Calculated properties

With r²SCAN + a Boltzmann-Landauer line model, we obtain for a polycrystalline hcp Ru interconnect line with a 1 nm nonconducting liner (trench twice as deep as wide, 295 K, diffuse walls, grains as long as the conductor is wide) (remark: not checked against measurements; some of the line model's inputs missed their lab checks; the comparison may favor copper; the functionals differ widely on the bulk resistivity; the grain boundaries' resistance may not be converged) a R/R_Cu for a Cu reference with 1 nm liner at 10 nm trench width of 2.05, a R/R_Cu for a Cu reference with 1 nm liner at 20 nm trench width of 2.35 and a R/R_Cu for a Cu reference with 1 nm liner at 50 nm trench width of 2.89.
With r²SCAN + a Boltzmann-Landauer line model, we obtain for a polycrystalline CsCl-type NiAl interconnect line with no liner (trench twice as deep as wide, 295 K, diffuse walls, grains as long as the conductor is wide) (remark: not checked against measurements; some of the line model's inputs missed their lab checks; the comparison may favor copper; the grain boundaries' resistance may not be converged; the grain boundaries' resistance may depend on the cell) a R/R_Cu for a Cu reference with 1 nm liner at 10 nm trench width of 1.50, a R/R_Cu for a Cu reference with 1 nm liner at 20 nm trench width of 2.03 and a R/R_Cu for a Cu reference with 1 nm liner at 50 nm trench width of 2.55.